Ir3Ru3V2 (R-3m, no. 166), superlattice period 1 + 1 | WC | calculated band gap: 0.00 eV
In2Pt (Fm-3m, no. 225) | r2SCAN+SOC | calculated band gap: 0.00 eV
BaO4Sr (P-1, no. 2), superlattice period 2 + 2 | AM05 (remark: doubtful: the cells may differ in a second way, such as a distortion that only some of them made, so their differences needn't come from the stated change) | calculated band gap: 2.57 eV
BHf2 (R-3m, no. 166) | TM | calculated band gap: 0.00 eV